First-principles data

Calculations on CdB2SiO6 (R-3) (on the lattice of CdB2GeO6) with HSE06 yield a calculated smallest direct gap of 5.808 eV. Calculations on Sr2LaTaO6 (#12) with DD-r2SCANH yield a calculated smallest direct gap of 6.471 eV. With PBEsol, we obtain for LuTaO4 (Cmcm) (on the lattice of LuVO4) a calculated smallest direct gap of 4.128 eV. With TASK, we obtain for wolframite InTaO4 (#13) (-1% strain applied along the [010] axis) a calculated smallest direct gap of 5.138 eV. With rMGGAC, we obtain for CdHg2STe2 (P3m1) (on the lattice of MgHg2STe2) a calculated smallest direct gap of 0.552 eV. Calculations on TiSiO4 (#65) (at a pressure of 5 GPa) with PBE0 yield a calculated smallest direct gap of 3.444 eV. With r2SCAN+D3(BJ), we obtain for GaS (#42) a calculated smallest direct gap of 2.313 eV. In the lab, GaS (phase not stated) shows a smallest direct gap of 3.05 eV (single crystal, 77 K). Calculations on LaHBr2 (R3m) with M08-SO yield a calculated smallest direct gap of 7.093 eV. With HSE06, we obtain for Ge5SSe2Te2 (R3m) a calculated smallest direct gap of 0.936 eV. With HSE06, we obtain for NaAgPo (#129) a calculated smallest direct gap of 0.265 eV. With HISS, we obtain for IrAlF6 (R-3) a calculated smallest direct gap of 5.796 eV. Calculations on TiSiC2 (P3m1) with PBEsol yield a calculated smallest direct gap of 1.026 eV. Calculations on KTiF5 (Immm) with HSEsol yield a calculated smallest direct gap of 6.306 eV. With AM05, we obtain for ZnGaPO (#29) a calculated smallest direct gap of 1.089 eV. With LDA, we obtain for Sc4Te3SeS3 (#5) a calculated smallest direct gap of 1.040 eV. Calculations on ZnScAlSe3Te (P1) with GW (G0W0@r2SCAN) yield a calculated smallest direct gap of 2.995 eV.